r2SCAN+rVV10, against HSE06's band edges gives H at an interstitial site in tetragonal CdZn$_2$BeTe$_4$ (I$\bar{4}$) a defect's deepest level, from the nearer band edge of 0.83 eV, a defect's donor level, below the conduction-band bottom of 1.65 eV, a defect's acceptor level, above the valence-band top of 0.83 eV and a formation energy of interstitial H⁺ at the valence-band top of 1.29 eV. r2SCAN+rVV10, against HSE06's band edges predicts that H at an interstitial site in orthorhombic CuHgBeAlTe$_4$ (P222$_1$) has a defect's deepest level, from the nearer band edge of 0.38 eV, a defect's donor level, below the conduction-band bottom of 1.38 eV, a defect's acceptor level, above the valence-band top of 0.38 eV and a formation energy of interstitial H⁺ at the valence-band top of 1.35 eV.